Computed values

We ran PBEsol on Si: silicon with 4 O added and 1 Si removed, structure 69026a and found that its energy change from the start is -0.26 eV.